{"formula": "MgZn5O6", "sg": "P31m", "xc": "PBEsol", "bulk modulus K [GPa]": 141}